Computed values

Crystal; Symmetry; Functional; Spin-wave speed c from linear-response exchange parameters [km s⁻¹]
K2NiPtF6; P4/m; r²SCAN linear response; 74.7
CsMgFeTe3; Cmcm; r²SCAN linear response; 47.8